* Nb3Au (Pm-3m): r2SCAN, intrinsic part, bands filled at 300 K spin Hall conductivity in r2SCAN -168 ħ/e S/cm, spin Hall conductivity in r2SCAN with the spin along its own flow 0 ħ/e S/cm
* (010) Ba2CdTe4 surface (Pc): r2SCAN+rVV10 surface energy 0.52 J/m2